Formula  Space group  Functional  Result
IrPb  P63/mmc  DFT (r2SCAN)  density of states within about 0.4 eV of the Fermi energy 0.539 states/eV per atom
Ta4Pt  C2/m  optB88-vdW  density of states within about 0.4 eV of the Fermi energy 0.861 states/eV per atom
Ba2CoIr3Cu2  Pm  DFT (r2SCAN)  density of states within about 0.4 eV of the Fermi energy 0.428 states/eV per atom; spin polarization P close to the Fermi level -11.57 %; highest phonon frequency at q = 0 for the cell used in the calculation 263.6 cm^-1; maximum site-projected spin moment 1.939 μB; ΔE_mix vs. R3m BaIr2Cu and R3m BaCo2Cu -61.34 meV/atom
Ta2Mo3Ni  R-3m  DFT (r2SCAN)  density of states within about 0.4 eV of the Fermi energy 1.051 states/eV per atom; highest phonon frequency at q = 0 for the cell used in the calculation 348.4 cm^-1